{"compound": "one V atom on free-standing graphene with a single C vacancy whose 3 rim atoms are replaced by N", "system": "where it lands", "method": "r2SCAN+rVV10", "Bader charge of V [e]": 1.29, "shortest V-N distance [Å]": 1.91}